Simulation summary

r²SCAN on HSE06 geometries gives a pair made of a magnesium-on-gallium substitution and a manganese-on-gallium substitution (Mg_Ga–Mn_Ga) in GaN (gallium nitride) (charge 0, spin 3/2, about Cs symmetry, nucleus: Mg with 4 N at 2.02 to 2.12 Å, part of the defect, 3.18 Å from the atom with the most spin) a ²⁵Mg quadrupolar coupling constant CQ of 6.91 MHz and a Voronoi spin population of the atom of 0.004 electrons. r²SCAN on HSE06 geometries predicts that a pair made of a magnesium-on-boron substitution and interstitial hydrogen (Mg_B–Hᵢ) in h-BN (P6₃/mmc) (at the measured lattice, charge -1, spin 1/2, about Cs symmetry, nucleus: Mg with 4 N at 1.95 to 2.25 Å and 1 H at 2.07 Å, part of the defect, 2.36 Å from the atom with the most spin) (remark: this charge is never the stable one) has a ²⁵Mg quadrupolar coupling constant CQ of 16.5 MHz and a Voronoi spin population of the atom of 0.174 electrons. PBEsol on HSE06 geometries gives Li on Mg's site next to Li on Mg's site in MgO (Fm-3m) (charge -1, spin 1/2, about C2v symmetry, nucleus: Mg with 6 O at 2.09 to 2.17 Å, 4.59 Å from the atom with the most spin, mean of 2 alike) (remark: HSE06, which gave the structure, may spread the hole too far) a ²⁵Mg quadrupolar coupling constant CQ of 2.10 MHz and a Voronoi spin population of the atom of 0.001 electrons. HSE06 hybrid DFT gives a pair made of a magnesium-on-hafnium substitution and a scandium-on-hafnium substitution (Mg_Hf–Sc_Hf) in orthorhombic HfO₂ (hafnium oxide) (Pca2₁) (charge 0, spin 1/2, about C1 symmetry, nucleus: Mg with 7 O at 1.98 to 2.43 Å, part of the defect, 2.43 Å from the atom with the most spin) (remark: a lower, rearranged state exists; the electron may be partly the host's own) a ²⁵Mg quadrupolar coupling constant CQ of 9.61 MHz, an asymmetry parameter of the electric-field-gradient (EFG) tensor of 0.84 and a Voronoi spin population of the atom of -0.001 electrons. HSE06 hybrid DFT gives a pair made of a magnesium-on-aluminum substitution and a magnesium-on-aluminum substitution (Mg_Al–Mg_Al) in AlN (aluminum nitride) (charge -1, spin 1/2, about Cs symmetry, nucleus: Mg with 4 N at 1.99 to 2.14 Å, part of the defect, 2.14 Å from the atom with the most spin) a ²⁵Mg quadrupolar coupling constant CQ of 16.7 MHz, an asymmetry parameter of the electric-field-gradient (EFG) tensor of 0.20, a Voronoi spin population of the atom of 0.021 electrons, a s-projected spin magnetization within the atom's PAW sphere of -0.002 electrons, a p contribution to the site's PAW-sphere spin magnetisation of 0.006 electrons and a d contribution to the site's PAW-sphere spin magnetisation of 0.005 electrons. PBEsol on HSE06 geometries predicts that a pair made of a magnesium-on-gallium substitution and a magnesium-on-gallium substitution (Mg_Ga–Mg_Ga) in monoclinic Ga₂O₃ (charge 0, spin 1, on the Ga site with 4 O at a mean 1.84 Å and the Ga site with 6 O at a mean 2.00 Å, about C1 symmetry, nucleus: Mg with 6 O at 2.01 to 2.13 Å, part of the defect, 2.08 Å from the atom with the most spin) has a ²⁵Mg quadrupolar coupling constant CQ of -3.36 MHz and a Voronoi spin population of the atom of -0.004 electrons. PBEsol on HSE06 geometries gives a pair made of a gallium-on-aluminum substitution and a magnesium-on-aluminum substitution (Ga_Al–Mg_Al) in α-Al₂O₃ (charge +1, spin 1, about C1 symmetry, nucleus: Mg with 6 O at 1.94 to 2.34 Å, part of the defect, 2.34 Å from the atom with the most spin) a ²⁵Mg quadrupolar coupling constant CQ of 9.46 MHz and a Voronoi spin population of the atom of 0.005 electrons. HSE06 hybrid DFT gives a pair made of a magnesium-on-silicon substitution and interstitial potassium (Mg_Si–Kᵢ) in α-quartz SiO₂ (charge 0, spin 1/2, about C1 symmetry, nucleus: Mg with 4 O at 1.82 to 2.03 Å, part of the defect, 1.88 Å from the atom with the most spin) (remark: HSE06, which gave the structure, may spread the hole too far) a ²⁵Mg quadrupolar coupling constant CQ of 21.3 MHz, an asymmetry parameter of the electric-field-gradient (EFG) tensor of 0.45, a Voronoi spin population of the atom of -0.007 electrons, a s-projected spin magnetization within the atom's PAW sphere of -0.002 electrons, a p contribution to the site's PAW-sphere spin magnetisation of -0.002 electrons and a d contribution to the site's PAW-sphere spin magnetisation of -0.001 electrons. r²SCAN on HSE06 geometries gives Mg on In's site next to Mo on In's site in bixbyite In2O3 (Ia-3) (charge +1, spin 1/2, on the In site with 6 O at a mean 2.18 Å and the In site with 6 O at a mean 2.19 Å, about C1 symmetry, nucleus: Mg with 5 O at 2.04 to 2.18 Å, part of the defect, 3.45 Å from the atom with the most spin) a ²⁵Mg quadrupolar coupling constant CQ of 7.80 MHz and a Voronoi spin population of the atom of 0.001 electrons.